## NiVO₄ in P2/c, -2.25% axial strain in the [010] direction
mBEEF results
net magnetic moment μ: 0.17 μB/atom

## ZrSn₂S₂Te₂Se₂ in C2/m
DFT-LDA results
density of states within about 0.2 eV of the Fermi energy: 0.303 states/eV per atom

## PuPd₂Si₂ in I4/mmm
GGA-PBEsol results
mean atomic volume: 16.6 Å³/atom

## CsBrI₆ in R3̄m
r²SCAN results
lowest photon energy hν with α ≥ 10 μm⁻¹: 1.690 eV
reflectivity at 589 nm: 18.28 %
n(589 nm): 2.309
n(193 nm): 1.895
k at 193 nm: 0.554

## D019 Ti₃In in P6₃/mmc
DFT-LDA results
density of states within about 0.2 eV of the Fermi energy: 1.050 states/eV per atom

## Sc3YSe3S3 in R3
r²SCAN results
directional harmonic mean hole mass ⟨1/m_h*⟩⁻¹: 0.554 m_e

## MgHgTe2 in Pmn21
HSE results
calculated band gap: 1.31 eV

## YNiGe₂ in Cmcm, (010) biaxial strain, ε = +3%
GGA-PBEsol results
mean atomic volume: 17.8 Å³/atom

## Ti₂CrIr₂CuGa₂ in Fmm2
BEEF-vdW results
remark: doubtful: it includes the strain energy of another functional's geometry
energy measured from that of the P4̄m2 ordering with an unlike-pair fraction of 100%: 69.33 meV/atom

## Ba₂HfOS₃ in Immm, (001) biaxial strain, ε = +0.5%
vdW-DF-cx results
strain energy: 0.766 meV/atom
average in-plane stress (tensile positive): 1.012 GPa

## Sr2AuAsO6 in C2/m, +1.5% biaxial strain in the (010) plane
DFT-LDA results
calculated band gap: 1.48 eV

## HfSnS₂Te₂ in P3̄m1, +2% biaxial strain in (0001), no Poisson relaxation
r2SCAN+D3(BJ) results
mean NN distance: 2.750 Å
minimum distance from Te to its nearest neighbors: 2.864 Å
longest center-to-vertex distance in the Te coordination polyhedron: 2.864 Å